Crystal	Space group	System	Theory	Remark	Result
Sc₂CS	#194	-	vdW-DF-cx	-	density of states within about 0.2 eV of the Fermi level 0.072 states/eV per atom
Pd₂ScSi₂	#139	-	HISS	without LO-TO splitting	top optical phonon 512 cm-1
Al₂Si₂O₇	#12	-	DFT (r2SCAN)	-	mean electron mass 0.42 m_e
MoSi2-type AlAu₂	-	under uniaxial strain of -0.8% in the [110] direction	DFT (r2SCAN)	-	mean transverse strain 0.290 %
AuLaSe₂	#58	biaxial ε_∥ = -1.5%, (010) plane	PET-OMat-S+D3(BJ) (machine-learned potential)	without LO-TO splitting	top optical phonon 224 cm-1
InCuAuZr	#216	-	BEEF-vdW	-	energy of formation -0.3 eV/atom
Al₂NiRuTi₂	#187	-	OFR2	-	density of states within about 0.2 eV of the Fermi level 0.737 states/eV per atom
AuInI₂	#12	under uniaxial strain of +1% in the [100] direction, other dimensions fixed	B1WC	-	calculated band gap 1.2 eV
KLaSrF6	P3	-	DFT (r2SCAN)	doubtful	elastic constant C13 44.46 GPa; elastic constant C33 132.2 GPa; elastic constant C44 31.23 GPa; Poisson's ratio (Hill average) 0.303; longitudinal speed of sound in a polycrystal 4.946 km/s; transverse speed of sound in a polycrystal 2.630 km/s
SnCoMnTi	#216	-	PET-OMat-S (machine-learned potential)	-	energy of formation -0.3 eV/atom
YPSe₄	#2	-	rVV10	doubtful	hole mass (harmonic mean over directions) 1.133 m_e
NiNb	#123	in the NbPt lattice	TPSS	-	net moment 0.0 μB/atom
Ga₃CuSr₂	#187	-	SevenNet-0 (machine-learned potential)	-	energy of formation -0.4 eV/atom
Ca₂P	#141	-	GAM	-	volume 34 Å³/atom
ordered Ga₀.₇₅Al₀.₂₅As₀.₅P₀.₅	#25	-	DFT (PBEsol)	-	volume 21 Å³/atom
HfSSe	#156	-4.5% biaxial strain in (0001), no Poisson relaxation	r2SCAN+D3(BJ)	-	mean distance to the nearest neighbour 2.540 Å; shortest distance from Se to its first shell of neighbours 2.624 Å; longest distance from Se to its first shell of neighbours 2.624 Å